Computed values

am-SiO2 with 4.1 F per nm² of surface, etch step (*O)2SiF2 + Cl(g) → (*O)SiClF2 + *O• (Cl• breaking the Si-O back bond, from the Si side; once the site has reacted with 1 HF), at a site where one Si atom starts bonded to F at 1.56, F at 1.57, O at 1.60, O at 1.60 Å, 1.45 nm² cell; HSE06-D3(BJ)//r2SCAN+rVV10 (remark: not checked against measurements; one patch of a glass that a learned potential made; one site of one small amorphous model; the surface is metastable, as it has a lower form; without the halogen atom's spin-orbit coupling); E_ads of the reactant prior to reaction (more negative = stronger binding): -0.30 eV